DFT results

DD-r2SCANH with spin-orbit coupling gives NaCu7Ga8O16 (space group #1) a calculated energy band gap of 2.1 eV.

HSE06 predicts that TcGa31Sb8As24 (space group R3m) has a calculated energy band gap of 0.9 eV.

HSE06+D3 predicts that Sc15In16TiS48 (space group P1) has a calculated energy band gap of 2.2 eV.

HSE06 predicts that Ge2SiO6 (space group #72) has a calculated energy band gap of 5.9 eV.